r2SCAN meta-GGA gives a (100) slab of Ag9KZn2 [I4_1/amd] a surface energy of 0.77 J/m².

As measured, B2C3Th3 (P2/m) has a density of 9.94 g/cm³ (from unit cell). r2SCAN+rVV10 gives B2C3Th3 [P2/m] a density of 9.76 g/cm³, a cohesive energy of 7.40 eV/atom and a states at Fermi level of 0.295 per eV per atom.